Calculated properties

Ti2Sn2S5Se3 (space group P3m1) (under 2 GPa pressure) was studied in HSE06+D3, where its computed VBM–CBM gap equals 0.64 eV.

Within HSE06+D3(BJ), AgSbS16F6 (space group C2/c) is found to have a lowest zone-center optical phonon frequency (negative if imaginary) of 26.56 1/cm.

Within MACE-MPA-0 (machine-learned potential), PbMnZnF6 (space group P312) is found to have an elastic stiffness constant C44 of 33.55 GPa, a Voigt-Reuss-Hill Poisson ratio ν_VRH of 0.328, a v_L (polycrystal) of 4.429 km s⁻¹, a polycrystalline shear wave velocity of 2.241 km s⁻¹ and a Debye temperature Θ_D from the average sound velocity of 297.3 K.

Within TM, Cr4Al11 (space group P-1) (under uniaxial strain of +2.4% in the [100] direction) is found to have a density of states within about 0.4 eV of the Fermi energy of 0.458 states/eV per atom, a spin polarization near E_F of -36.59 % and a maximum local spin moment of 1.761 Bohr magnetons.

Mo2VSi2 (space group P4/mbm) (using the Ti2VSi2 cell parameters) was studied in DFT-PBEsol, where its density of states within about 0.2 eV of the Fermi energy equals 0.883 states/eV per atom.

carbon diselenide (space group Pa-3) was studied in r²SCAN+rVV10, where its bulk elastic modulus equals 8 GPa.

Mo4Mn5CrNi2 (space group C2/m) was studied in DFT-PBEsol, where its ΔH_f equals -0.09 eV atom⁻¹.

Within DFT (r2SCAN), TaMn2Ga (space group P4/mmm) is found to have a lattice parameter along the a axis of 4.057 Å, a c-axis length of 3.371 Å, a crystal density of 10.79 g/cm3 and a nearest-neighbor distance averaged over all atoms of 2.637 Å.